Task: estimate the PBEsol at r2SCAN's lattice result for C on N's site next to Mg on B's site in BN (F-43m) (charge 0, C3v symmetry).
Answer: mean C–B distance (defect C to 3 B neighbours) 1.547 Å